First-principles data

crystal & symmetry & case & method & remark & result \\
\hline
eta-AuSn4 & Ccce, orthorhombic & - & PBE & - & near-Fermi-level density of states (DOS, window half-width ≈ 0.2 eV) 0.473 states/eV per atom \\
fcc copper (001) & - & film 8.9 angstroms in thickness & PBE & - & near-Fermi-level density of states (DOS, window half-width ≈ 0.2 eV) 0.279 states/eV per atom \\
Li2AgPd & Fm-3m & (110) surface, 6.3 Å film & LDA & doubtful & near-Fermi-level density of states (DOS, window half-width ≈ 0.2 eV) 0.299 states/eV per atom \\
IrCo & R-3m, rhombohedral & - & PBE & not the ground state & near-Fermi-level density of states (DOS, window half-width ≈ 0.2 eV) 1.438 states/eV per atom; mean magnitude of the group velocity on the Fermi surface 3.810 10⁵ m/s; spin polarization near E_F -12.84 %; highest spin moment of any atom 1.493 Bohr magnetons \\
Fe2PCl & P4mm, tetragonal & freestanding sheet, layer count 1 & LDA & - & near-Fermi-level density of states (DOS, window half-width ≈ 0.2 eV) 0.602 states/eV per atom; spin polarization near E_F 10.43 %; highest spin moment of any atom 2.453 Bohr magnetons \\
IrNiGaBi & Pmn21 & - & WC & - & near-Fermi-level density of states (DOS, window half-width ≈ 0.2 eV) 0.508 states/eV per atom \\
Mg3Au & - & (0001) slab, around 8 angstroms thick, outermost magnesium swapped out for aluminum & LDA & - & near-Fermi-level density of states (DOS, window half-width ≈ 0.2 eV) 0.306 states/eV per atom \\
WC-type tantalum(III) nitride (11-20) & - & film 8.8 angstroms in thickness & PBE & - & near-Fermi-level density of states (DOS, window half-width ≈ 0.2 eV) 0.510 states/eV per atom \\
beta-niobium subnitride (11-20) & - & film 10.5 angstroms in thickness & PBE & - & near-Fermi-level density of states (DOS, window half-width ≈ 0.2 eV) 0.640 states/eV per atom \\
GaBSb2 & R3m, rhombohedral & - & PBEsol & - & near-Fermi-level density of states (DOS, window half-width ≈ 0.2 eV) 0.069 states/eV per atom \\
Sn2CGe (10-10) & P63mc, hexagonal & film 6.8 angstroms in thickness & PBEsol & - & near-Fermi-level density of states (DOS, window half-width ≈ 0.2 eV) 0.379 states/eV per atom \\
lithium osmate (11-20) & R-3c, rhombohedral & film 10.2 angstroms in thickness & PBEsol & - & near-Fermi-level density of states (DOS, window half-width ≈ 0.2 eV) 0.444 states/eV per atom \\